DFT results

Compound & Symmetry & Method & Absorption of a small sphere in water (400 to 700 nm) [μm²/μm³] & Absorption of a small sphere in water (700 to 1350 nm) [μm²/μm³] \\
\hline
Pd2CuAu2 & C2/m & r²SCAN & 21 & 4.9 \\
Sr4Pd3In & Pmm2 & r²SCAN & 29 & 8.4 \\
Ca2RhZn2 & Immm & r²SCAN & 22 & 6.7 \\
CaRh2Zn2B & P4/mmm & r²SCAN & 18 & 6.6 \\
Mg3Ga6Al & Immm & r²SCAN & 5.8 & 1.9 \\
Nb3VRu4 & P4/mmm & r²SCAN & 7.5 & 3.9 \\
Au3SnSb & P21/m & r2SCAN+rVV10 & 15 & 5.1 \\
Ba5Al5Si & P-6m2 & r²SCAN & 15 & 4.9 \\
Pd4Zn & Fdd2 & r²SCAN & 16 & 4.3 \\
WPt6Cu5 & Cmmm & r²SCAN & 11 & 3.3 \\
Mg8Au2Ga3 & Cmmm & r²SCAN & 16 & 2.7 \\
Mg2Pd3Au2 & C2/m & r²SCAN & 22 & 5.7 \\
Co2MnAl & P4/mmm & r²SCAN & 9.5 & 7.0 \\
Ru2TaIn & P4/mmm & r²SCAN & 6.6 & 3.0 \\
Mn2WAl & P4/mmm & r²SCAN & 13 & 3.6 \\
YbNi2P2 & I4/mmm & r²SCAN & 18 & 8.0 \\